Calculated properties

K₂ZrP₂ [Ibam] by DD-r2SCANH with spin-orbit coupling -> DD-r2SCANH minimum direct gap minus fundamental gap 0.02 eV
CsNaO [P2₁/c] by DD-r2SCANH with spin-orbit coupling -> DD-r2SCANH minimum direct gap minus fundamental gap 0.00 eV
Cu₂ZnGeO₄ [Pmn2₁] by DD-r2SCANH with spin-orbit coupling -> DD-r2SCANH minimum direct gap minus fundamental gap 0.14 eV
PbY4Ge3O14 [R-3m] by DD-r2SCANH with spin-orbit coupling -> DD-r2SCANH minimum direct gap minus fundamental gap 0.01 eV
Tl3NbO4 [P-3] by DD-r2SCANH with spin-orbit coupling -> DD-r2SCANH minimum direct gap minus fundamental gap 0.30 eV
Ba₂Pb₂Al₂O₇ [P3̄m1] by DD-r2SCANH with spin-orbit coupling -> DD-r2SCANH minimum direct gap minus fundamental gap 0.39 eV
AgScS₂ [P3̄m1] by DD-r2SCANH with spin-orbit coupling -> DD-r2SCANH minimum direct gap minus fundamental gap 0.34 eV
LiAsP₂O₇ [P1̄] by DD-r2SCANH with spin-orbit coupling -> DD-r2SCANH minimum direct gap minus fundamental gap 0.00 eV
AlI3 [Pnma] by DD-r2SCANH with spin-orbit coupling -> DD-r2SCANH minimum direct gap minus fundamental gap 0.15 eV
YBr₃ [R3̄] by DD-r2SCANH with spin-orbit coupling -> DD-r2SCANH minimum direct gap minus fundamental gap 0.33 eV
KHCl₂ [Pnnm] by DD-r2SCANH -> DD-r2SCANH minimum direct gap minus fundamental gap 0.00 eV
LuZnGaO₄ [P2/m] by DD-r2SCANH with spin-orbit coupling -> DD-r2SCANH minimum direct gap minus fundamental gap 0.23 eV
Li₂CuVS₄ [P4̄2m] by DD-r2SCANH with spin-orbit coupling -> DD-r2SCANH minimum direct gap minus fundamental gap 0.30 eV
CsHS [I4/m] by DD-r2SCANH with spin-orbit coupling -> DD-r2SCANH minimum direct gap minus fundamental gap 0.00 eV
CaZn(SCN)4 [C2] by DD-r2SCANH with spin-orbit coupling -> DD-r2SCANH minimum direct gap minus fundamental gap 0.09 eV
CaCuP [P6₃/mmc] by DD-r2SCANH with spin-orbit coupling -> DD-r2SCANH minimum direct gap minus fundamental gap 1.00 eV
CaAl₂SiO₆ [P2₁/c] by DD-r2SCANH -> DD-r2SCANH minimum direct gap minus fundamental gap 0.00 eV
9R-BaGeO3 [R-3m] by DD-r2SCANH with spin-orbit coupling -> DD-r2SCANH minimum direct gap minus fundamental gap 0.18 eV
CaSnO₃ [Pnma] by DD-r2SCANH with spin-orbit coupling -> DD-r2SCANH minimum direct gap minus fundamental gap 0.09 eV
SiAs [P6₃/mmc] by DD-r2SCANH with spin-orbit coupling -> DD-r2SCANH minimum direct gap minus fundamental gap 1.36 eV
RbSrBiO₃ [P3̄m1] by DD-r2SCANH with spin-orbit coupling -> DD-r2SCANH minimum direct gap minus fundamental gap 0.20 eV
LaB2N3 [P-62m] by DD-r2SCANH with spin-orbit coupling -> DD-r2SCANH minimum direct gap minus fundamental gap 0.08 eV
Cs₂Ge₂Br₃Cl₃ [P3m1] by DD-r2SCANH with spin-orbit coupling -> DD-r2SCANH minimum direct gap minus fundamental gap 0.50 eV
Zn₂(NH₂)F₃ [Cm] by DD-r2SCANH with spin-orbit coupling -> DD-r2SCANH minimum direct gap minus fundamental gap 0.06 eV
GaAsCl [P3̄m1] by DD-r2SCANH with spin-orbit coupling -> DD-r2SCANH minimum direct gap minus fundamental gap 0.00 eV
Sc2WO6 [P-31m] by DD-r2SCANH with spin-orbit coupling -> DD-r2SCANH minimum direct gap minus fundamental gap 0.00 eV
Rb₃Ta(O₂)₄ [I4̄2m] by DD-r2SCANH with spin-orbit coupling -> DD-r2SCANH minimum direct gap minus fundamental gap 0.16 eV
SnPO₃F [Cc] by DD-r2SCANH with spin-orbit coupling -> DD-r2SCANH minimum direct gap minus fundamental gap 0.00 eV
Na₂MgSiS₄ [Pc] by DD-r2SCANH -> DD-r2SCANH minimum direct gap minus fundamental gap 0.25 eV
TeO₂ [P4₁2₁2] by DD-r2SCANH with spin-orbit coupling -> DD-r2SCANH minimum direct gap minus fundamental gap 0.12 eV
Sr₂BiSbO₆ [R3̄] by DD-r2SCANH with spin-orbit coupling -> DD-r2SCANH minimum direct gap minus fundamental gap 0.76 eV
cubic double perovskite Sr₂AlSbO₆ by DD-r2SCANH with spin-orbit coupling -> DD-r2SCANH minimum direct gap minus fundamental gap 0.00 eV